At the r2SCAN meta-GGA level, Mo4N3 (Imm2) shows a D(E$_{F}$) of 0.41 per eV per atom. At the r2SCAN meta-GGA level, Sr$_{4}$CaMn$_{2}$O$_{6}$S$_{2}$ (P$\bar{4}$m2, #115) shows a logarithmic volume derivative of the magnetic moment of 0.11 and a B of 88.6 GPa. According to r2SCAN meta-GGA, NbPdGe (Pnma) has an unscreened plasma frequency of 2.72 eV, an rms Fermi velocity ⟨v_F²⟩^(1/2) of 2.78 ×10⁵ m/s, a ρ·λ of 19.8 ×10⁻¹⁶ Ω m², a smallest intraband plasma frequency of 2.52 eV, an ω$_{p}$,max of 2.83 eV and a ρ × λ (best axis) of 18.2 ×10⁻¹⁶ Ω m². At the r2SCAN meta-GGA level, Ca$_{2}$PtSi$_{2}$ (C2/m, #12) shows an average volume per atom of 20.7 Å3/atom. According to r2SCAN+rVV10 shifted to the HSE06 gap, Cl2H2U (#166) has a calculated absorption onset relative to the band gap of 0.11 eV, a lowest photon energy with direct absorption coefficient α$_{dir}$ ≥ 10 μm⁻¹ of 2.73 eV, an absorption coefficient at 589 nm from direct transitions of 0.00 per μm and a η$_{max}$ of an ideal 0.5 μm thick solar cell (direct transitions only) of 8.1 %. According to r2SCAN meta-GGA, Mn(O$_{2}$)$_{2}$ (P2/m, #10) has an elastic constant C$_{11}$ of 217 GPa, an elastic constant C$_{12}$ of 56.7 GPa, an elastic constant C$_{13}$ of -11.1 GPa, an elastic constant C$_{22}$ of 143 GPa, an elastic constant C$_{23}$ of -1.6 GPa and an elastic constant C$_{33}$ of 200 GPa. According to r2SCAN meta-GGA, Y2NiCu4Ga3 (P-4m2) has an electric field gradient V$_{zz}$ at Y of 1.88 ×10²¹ V/m², a η of the EFG at Y of 0.10, an electric field gradient V$_{zz}$ at Ni of -0.42 ×10²¹ V/m², a η of the EFG at Ni of 0.00, a size of the Ni NMR quadrupolar coupling C$_{Q}$ of 1.63 MHz and a highest NQR transition frequency for Ni of 0.814 MHz. According to r2SCAN meta-GGA, Mg$_{3}$RuIr$_{2}$Sn$_{3}$ (P$\bar{6}$2m, #189) has an electric field gradient V$_{zz}$ at Mg of -0.97 ×10²¹ V/m², a η of the EFG at Mg of 0.03, a size of the Mg NMR quadrupolar coupling C$_{Q}$ of 4.69 MHz, a highest NQR transition frequency for Mg of 1.41 MHz, an electric field gradient V$_{zz}$ at Ru of 9.29 ×10²¹ V/m² and a η of the EFG at Ru of 0.00. According to r2SCAN meta-GGA, BiZrSbO$_{6}$ (P$\bar{3}$1c, #163) has an E above hull of 89 meV per atom, an atomisation energy per atom of 5.23 eV per atom, a mass per unit volume of 6.86 g cm⁻³ and a spin-orbit-corrected formation energy per atom of -2.103 eV per atom. According to r2SCAN meta-GGA, SrMgAgGa$_{2}$ (Imm2, #44) has a reflectance dip wavelength of 650 nm and a minimum reflectance of the dip of 49 %. According to r2SCAN meta-GGA, TaCu$_{3}$Zn$_{2}$ (P4/mmm, #123) has a reflectance dip wavelength of 500 nm and a minimum reflectance of the dip of 31 %. According to r2SCAN meta-GGA, DyGa$_{3}$ (Pm$\bar{3}$m, #221) has an unscreened plasma frequency of 7.14 eV, an rms Fermi velocity ⟨v_F²⟩^(1/2) of 9.28 ×10⁵ m/s and a ρ·λ of 9.68 ×10⁻¹⁶ Ω m².